* W2IrB6 (tungsten iridium boride) (space group Cmcm): hybrid DFT (HSE06) calculated band gap 0.00 eV
* CaPb4Te5 (calcium lead telluride) (space group I4/m), wavelength: 850, thickness: 600, diameter: 5, bias: 1.2, gap: HSE06, bands: hse06: HSE06, with r²SCAN's spin-orbit correction calculated bandgap of the photodiode absorber 0.84 eV
* BaMgSn2O6 (barium magnesium tin oxide) (space group C2/m): hybrid DFT (HSE06) calculated smallest direct gap 4.75 eV
* V2O5 (vanadium oxide) (space group Fdd2): DFT (r2SCAN) magnetic moment 0.00 μB per atom
* SnGeSe4 (space group P4122), temperature: 900, bands: hse06, carriers: holes, doping: 19: perturbation theory (r²SCAN) ε_inf specified in the AMSET settings 10.0
* Ag3AsO4 (space group Pmn21): hybrid DFT (HSE06) enthalpy of formation -0.67 eV per atom [experimental value: Ag3AsO4 (cubic, P-43n): formation enthalpy = -634 kJ/mol (298 K)]
* Re4Os4Ge3Si10 (space group C2/c), (10-1)-oriented surface: DFT (r2SCAN) (remark: perhaps lowered by a distortion) surface energy γ 2.22 J/m²
* Bi17As2 (bismuth arsenide) (space group C2/m): r²SCAN+rVV10 enthalpy of formation 0.05 eV per atom
* Sb2Te2I (space group I4/mmm): optB86b-vdW calculated band gap 0.00 eV
* ZnPtW2S8 (space group P42/mcm): HSE06+D3 magnetic moment 0.00 μB per atom
* BiThNSe2 (space group P4/nmm), temperature: 600, bands: hse06, carriers: holes, doping: 19: AMSET without the carriers' screening of phonons (r²SCAN's bands fitted to HSE06's, with spin-orbit coupling) S (AMSET, p = 10¹⁹ cm⁻³, T = 600 K) 48 μV/K, peak thermoelectric power factor (PF) for holes calculated with AMSET at 600 K 16.5 μW/(cm K²), p-type PF_max (AMSET, best axis, 600 K) 24.7 μW/(cm K²), thermoelectric power factor (PF) anisotropy ratio, best/worst axis, with hole doping optimized for the best axis (AMSET, T = 600 K) 124.5, dimensionless figure of merit at 600 K, optimized over hole concentration, for an assumed phonon thermal conductivity 0.65
* Mg2Zn3O8H8Br6 (space group P-1): r²SCAN+rVV10 enthalpy of formation -1.33 eV per atom